Calculated properties

compound, space group, system, method, remark, result
Na₂AgPbCl₆, R3, -, MS-PBEl, -, density of states within about 0.4 eV of the Fermi level 0.273 states/eV per atom
orthorhombic Cu₃Ge, -, "(001) slab, 13.5 Å film", r2SCAN meta-GGA, -, theoretical band gap 0.0 eV
Ge₃Si₂C, Cm, -, MS2, -, density of states within about 0.4 eV of the Fermi level 0.065 states/eV per atom
BaAl₂S₂Se₂, Cccm, "neutral Liᵢ, 42-atom cell, from the pure elements", SevenNet-0 (machine-learned potential), -, formation energy -1.1 eV
HfZr₂SnO₈, P4̄2m, -, DFT (PBEsol), -, mean electron effective mass 0.84 electron masses
HgZn₂Se₃, P3m1, "Fe_Zn (site 4 of 4), 1 in 12", MACE-MPA-0 (machine-learned potential), -, substitution energy 1.5 eV
MgLa₂, Cmcm, "(001) slab, 8.6 Å film", HSE06 hybrid DFT, "doubtful: the cells may differ in a second way, such as a distortion that only some of them made, so their differences needn't come from the stated change", work function 3.1 eV
Re₃MoO₁₂, Pmmm, "vanadium-for-Re substitution (site 1 of 2), 1 in 6", DFT (PBEsol), doubtful, substitution energy -1.7 eV